According to LDA, Sn3ZnO4 (Pmm2) has a lowest optical phonon at the zone centre (negative if imaginary) of 65.13 cm⁻¹.
According to PBEsol, a (010) slab of orthorhombic platinum silicide (Pnma, orthorhombic) (5.4 Å film) has a density of states within about 0.2 eV of the Fermi level of 0.384 states/eV per atom.
At the PBEsol level, NiCoSi4 (R-3m, rhombohedral) shows a density of states within about 0.2 eV of the Fermi level of 0.178 states/eV per atom.
According to PBE, Ga substituting for Co in CsCoCl3 (P63/mmc) (1 in 6) has a net spin moment of the cell of 14 μB and a largest spin moment on one atom of 2.471 μB.
According to PW91, V substituting for Mo (site 1 of 2) in AgBiMo2O8 (I-4) (1 in 4) has a net spin moment of the cell of 1 μB and a largest spin moment on one atom of 0.221 μB.
At the PBEsol level, Ga5As2Sb3 (R3m, rhombohedral) shows a lattice constant a of 4.211 Å, a lattice constant c of 51.46 Å, a density of 5.446 g/cm³, a mean distance to the nearest neighbour of 2.545 Å and a shortest distance between two atoms of 2.460 Å.
According to PBEsol, the (11-20) surface of Ga2AlBAs4 (P3m1) (9.6 Å film) has a surface energy of 0.45 J/m2.
At the r2SCAN level, CdZn3S3Se (Cm) (remark: doubtful: it includes the strain energy of another functional's geometry) shows an energy of formation of -0.90 eV/atom.
At the PW91 level, a (110) slab of B33 NiZr (9.4 Å film) shows a surface energy of 2.15 J/m2.
At the PBEsol level, a (0001) film of Ti (about 12 Å thick) shows a work function of 4.56 eV.
At the r2SCAN level, a (11-20) slab of HgCdSe2 (P3m1, trigonal) (8.8 Å film) shows an electron affinity of 4.58 eV.
At the HSE06@PBE level, HfZrN2F2 (P-4m2) shows a calculated widest gap near the Fermi level of 5.109 eV and a calculated gap between filled and empty levels of 5.109 eV.
According to PBEsol, the (001) surface of VNbSe4 (P21/c) (8.6 Å film) has a net moment of 0.01 μB/atom.
At the revPBE level, a (11-20) slab of CdMgS2 (R-3m, rhombohedral) (15.2 Å film) shows an ionization energy of 5.02 eV.
According to r2SCAN+rVV10, a Fe(Co) center (site 2 of 2) in NiCo3Si8 (Fmmm, orthorhombic) (1 in 6) has a density of states within about 0.4 eV of the Fermi level of 0.308 states/eV per atom.
At the r2SCAN+rVV10 level, GeBiSbTe4 (C2/m, monoclinic) (remark: doubtful: it includes the strain energy of another functional's geometry) shows an energy of formation of -0.15 eV/atom.